Crystal, Case, Method, Remark, Result
low-density a-InGaZnO₄ (ρ = 4.75 g/cm³), "O atom (bonded to 2 Ga and 1 Zn; 2.78 Å from the defect) at interstitial H (charge -1; as H on metal; nearest metals Ga at 1.6 Å, Zn at 2.1 Å, Ga at 3.2 Å, Zn at 3.4 Å and In at 3.7 Å)", r2SCAN, "not checked against measurements; a learned potential made the glass; usually not the lowest form at this charge; without the cell's charged background, about 0.2 eV higher per unit of positive charge; with the core hole its sign may differ", initial-state ΔBE(O 1s) vs. the O mean in the defect-free film -0.40 eV; initial-state O 1s core-level binding energy shift relative to the same atom in the defect-free structure -0.13 eV
a-SiO₂ in the dried state (surface concentration of free OH: 1.4/nm²) with Si sites that are strained and exposed, "tricarbonyl(trimethylenemethane)ruthenium adsorbed on a full inhibitor layer of aniline (bound by aniline → C6H6N* + H*; 1.4 per nm²), 1.45 nm² supercell", r2SCAN+rVV10, not checked against measurements; one patch of a glass that a learned potential made; the slab has a lower form, molecular ΔE_ads (negative for binding) -0.67 eV